First-principles data

Calculations on Co-substituted Ir(111) with 25% Co in the first atomic layer with GGA-PBEsol (remark: the added element's arrangement is assumed) yield a d-band center εd (top-layer Co, vs. EF) of -1.36 eV and a d-band center εd (top-layer Ir, vs. EF) of -2.11 eV.
Calculations on Co-substituted Cu(100) with 25% Co in the first atomic layer with GGA-PBEsol (remark: the added element's arrangement is assumed) yield a d-band center εd (top-layer Co, vs. EF) of -1.08 eV and a d-band center εd (top-layer Cu, vs. EF) of -2.32 eV.